Crystal  Space group  Case  Theory  Mean isomer shift δ with respect to metallic iridium [mm/s]
orthorhombic Y2Rh2Ir3B4  Fmmm  193Ir Mössbauer effect  DFT-r2SCAN  0.84
La3Ir4P4  Immm  193Ir Mössbauer spectrum  DFT-r2SCAN  -0.19
Fe3Co2Ir4  C2/m  193Ir Mössbauer spectrum  DFT-r2SCAN  0.71
hexagonal NbIrZn  P-62m  193Ir Mössbauer effect  DFT-r2SCAN  0.83